Task: estimate the HSE06 result for Tc on In's site in bixbyite In2O3 [Ia-3] (charge +3, spin 1/2, on the In site with 6 O at a mean 2.19 Å, about C2 symmetry).
Answer: spin population summed over all In atoms 0.03 electrons, spin population summed over all O atoms 0.20 electrons and spin population summed over all Tc atoms 0.78 electrons

Q: What does DD-PBE0 on HSE06 geometries give for antisite P on the In sublattice paired with a Si-on-In substitution (P_In–Si_In) in zinc-blende InP [#216] (charge +2, spin 1/2, about Cs symmetry)?
A: The spin population summed over all In atoms is 0.10 electrons, the spin population summed over all P atoms is 0.85 electrons and the spin population summed over all Si atoms is 0.05 electrons.